Hf2Ti2In (space group Pmmm), +2% biaxial strain in the (001) plane
functional: PBEsol
density of states within about 0.2 eV of the Fermi energy: 1.040 states/eV per atom
mean in-plane stress (negative in compression): 3.094 GPa

Mg4Rh2PtAu (space group R-3m), (0001)-plane biaxial strain: -1%
functional: MS0
density of states within about 0.2 eV of the Fermi energy: 0.144 states/eV per atom